Simulation summary

Calculations on the Langmuir–Hinshelwood step acac(a) + H<sub>2</sub>O(a) → Hacac(a) + OH(a) over Mo(110) (Hacac: acetylacetone (enol), acac: acetylacetonate) with rev-vdW-DF2 yield a breaking O-H bond distance at the TS of 1.35 Å, a forming O-H bond distance at the TS of 1.13 Å, a rigid-slab imaginary frequency at the first-order saddle point, given as a positive number of 679 cm-1, a q<sub>Bader</sub>(ads) at the TS of -1.87 e and a zero-point energy correction to the forward activation energy of -0.08 eV.
With rev-vdW-DF2, we obtain for the H-transfer step from adsorbed CH<sub>3</sub>C(C)OH to the Rh(111) surface, CH<sub>3</sub>C(C)OH* → CH<sub>3</sub>C(C)O* + H* a breaking O-H bond distance at the TS of 1.43 Å, a rigid-slab imaginary frequency at the first-order saddle point, given as a positive number of 921 cm-1, a q<sub>Bader</sub>(ads) at the TS of -0.15 e and a zero-point energy correction to the forward activation energy of -0.18 eV.